Calculated properties

According to r²SCAN ΔSCF on r²SCAN+rVV10 geometries, a surface F atom (bonded to Hf; 0.5 Å below the adsorbate-free surface's top heavy atom) beside intact adsorbed MoO2Cl2 on fluorinated (-111) surface of monoclinic HfO<sub>2</sub> with 18.3 F atoms per nm² (coverage 0.76 per nm²) (remark: its lab check passed, but had no case like this; the surface is metastable, as it has a lower form; a bond of the surface opens) has a binding energy E<sub>b</sub> of the fluorine 1s level with respect to the vacuum level of the surface without adsorbates (calibrated to one measured line) of 691.14 eV.
According to PBEsol ΔSCF on r²SCAN+rVV10 geometries, an F atom (bonded to Al; accepting 2 H bonds from O) of intact adsorbed AlMe2F on hydroxylated α-Al2O3(0001), with 15.3 bridging OH per nm² (coverage 0.73 per nm²) (remark: its lab check passed, but had no case like this) has a binding energy E<sub>b</sub> of the fluorine 1s level with respect to the vacuum level of the surface without adsorbates (calibrated to one measured line) of 689.40 eV.